formula	symmetry	theory	least vertical distance from the electrons' band to the next, near its edge, in HSE06, up to 5 eV [eV]
MgZnS2	I-42d	HSE06	0.56